Q: What does PBEsol on HSE06 geometries give for the N–N complex (N$_{\mathrm{O}}$–N$_{\mathrm{O}}$) in ZnO (charge +1, spin 1/2, about C1 symmetry, nucleus: Zn with 2 O at 1.98 to 2.00 Å, 1 N at 2.10 Å and 1 Zn at 2.57 Å, 2.81 Å from the atom with the most spin) (remark: this charge is never the stable one; the isotropic part lacks core polarization)?
A: The isotropic ⁶⁷Zn hyperfine coupling a is 22.0 MHz and the axial ⁶⁷Zn hyperfine coupling b (A∥ = a + 2b) is 4.91 MHz.

Q: What does DD-PBE0 on HSE06 geometries give for the Al–Zn complex (Al$_{\mathrm{Ga}}$–Zn$_{\mathrm{Ga}}$) in InGaZnO$_4$ (space group #10) (Ga and Zn ordered in rows, charge 0, spin 1/2, about Cs symmetry, nucleus: Zn with 4 O at 1.94 to 1.99 Å, part of the defect, 2.54 Å from the atom with the most spin) (remark: the isotropic part lacks core polarization)?
A: The isotropic ⁶⁷Zn hyperfine coupling a is -18.1 MHz and the axial ⁶⁷Zn hyperfine coupling b (A∥ = a + 2b) is 1.80 MHz.